BEEF-vdW on rescaled rev-vdW-DF2 geometries run on a layer of atomic N on the Ni/Si-terminated NiSi(010) surface, axes b < a < c, 5.2 N atoms/nm² (remark: the same calculation in rev-vdW-DF2 missed its lab check on pure metals) finished: mean adsorption energy per N atom (N taken from gaseous NH3 minus 3/2 H2, negative if exothermic) = -0.08 eV
r2SCAN+rVV10 on rescaled rev-vdW-DF2 geometries run on atomic N adlayer on the stepped Rh(211) surface, θ_N = 5.6 atoms/nm² (remark: the same calculation in rev-vdW-DF2 missed its lab check on pure metals; the slab may have a lower magnetic state; metastable, as a structure with two adatoms bonded lies lower) finished: mean adsorption energy per N atom (N taken from gaseous NH3 minus 3/2 H2, negative if exothermic) = 0.54 eV
BEEF-vdW on rescaled rev-vdW-DF2 geometries run on a layer of atomic N on the Si-terminated MnP-type RhSi(011) surface, axes b < a < c, 5.1 N atoms/nm² (remark: the same calculation in rev-vdW-DF2 missed its lab check on pure metals; metastable, as a structure with another adatom moved lies lower) finished: mean adsorption energy per N atom (N taken from gaseous NH3 minus 3/2 H2, negative if exothermic) = 1.60 eV
r2SCAN+rVV10 on rescaled rev-vdW-DF2 geometries run on atomic N adlayer on the stepped Ir(211) surface, θ_N = 5.5 atoms/nm² (remark: the same calculation in rev-vdW-DF2 missed its lab check on pure metals; metastable, as a structure with two adatoms bonded lies lower) finished: mean adsorption energy per N atom (N taken from gaseous NH3 minus 3/2 H2, negative if exothermic) = 0.72 eV